First-principles data

At the SevenNet-0 (machine-learned potential) level, F$_{4}$SbTl [No. 5] (remark: doubtful: it relaxed to a cell whose proportions differ from the given one's by over 8%) shows an E$_{form}$ of -2.18 eV per atom.
According to r2SCAN meta-GGA, Hf$_{2}$Mg$_{2}$Sc [No. 139] has an E$_{form}$ of 0.07 eV per atom.
According to DFT (PBEsol), TeTi$_{7}$ [No. 225] has a lowest zone-center optical phonon frequency (negative if imaginary) of 92.71 cm-1.
According to DFT (PBEsol), CuGaSe$_{4}$Sn [No. 74] has a D(E) averaged from about 0.4 eV below to about 0.4 eV above E$_{F}$ of 0.263 states/eV per atom.
According to LDA (VWN), AlInN2 [P3m1] has a calculated E$_{g}$ of 0.99 eV. In experiments on Al0.5In0.5N (alloy, wurtzite, P63mc), the optical gap is 2.56 eV (film, sputtered on sapphire, degenerate n-type 10^20-10^21 cm-3, Burstein-Moss shifted).
At the r2SCAN meta-GGA level, rutile tin dioxide (-0.8% axial strain in the [110] direction) shows an elastic strain energy of 0.888 meV per atom and a σ$_{uniaxial}$ (tensile > 0) of -2.959 GPa.
According to r2SCAN meta-GGA, Fe$_{11}$Ir$_{4}$Mn [No. 221] (-1.6% equibiaxial strain in (001)) has a ρ of 11.74 g/cc, an average nearest-neighbor distance of 2.535 angstrom, a shortest center-to-vertex distance in the Ir coordination polyhedron of 2.521 angstrom, a maximum distance from Ir to its first-shell neighbors of 2.558 angstrom and a strain along the (001) plane normal of 2.153 %.
At the HSE06 hybrid DFT level, NaCdF3 [R3c] shows a volume per atom of 14.7 Å3/atom.
At the r2SCAN meta-GGA level, CrGa$_{2}$Ti$_{2}$ [No. 127] shows a magnetic moment per atom of 0.42 μB/atom.
At the r2SCAN meta-GGA level, Co$_{2}$Fe$_{4}$Ni$_{3}$Pt [No. 38] (at a pressure of 9 GPa) shows an a of 3.492 angstrom, a cell parameter along the b axis of 3.606 angstrom, a c lattice constant of 17.78 angstrom, a ρ of 10.57 g/cc, an average nearest-neighbor distance of 2.466 angstrom and a shortest center-to-vertex distance in the Ni coordination polyhedron of 2.433 angstrom.
At the r2SCAN meta-GGA level, CsO$_{8}$Sb$_{2}$Ta [No. 12] (remark: doubtful: two programs disagree under PBEsol) shows an imaginary part of the refractive index at 193 nm of 0.917.
According to DFT (PBEsol), La$_{2}$LuO$_{6}$Y [No. 6] (remark: doubtful) has a directionally averaged hole effective mass (harmonic mean) of 4.965 m₀.
According to v2-sregTM, Pt2CuAl [P2/m] has a D(E) averaged from about 0.2 eV below to about 0.2 eV above E$_{F}$ of 0.488 states/eV per atom and a ⟨v$_{F}$⟩ of 5.066 10⁵ m/s.
According to DFT (PBEsol), AlCaCu$_{2}$ [No. 166] has a volume per atom of 18.8 Å3/atom.
At the PET-OMAD-S (machine-learned potential) level, As$_{2}$Ga$_{3}$P [No. 119] shows a lowest zone-center optical phonon frequency (negative if imaginary) of 66.42 cm-1.
According to DFT (PBEsol), InPt$_{2}$SbTi$_{2}$ [No. 122] (-1.2% equibiaxial strain in (001)) has a calculated E$_{g}$ of 0.70 eV.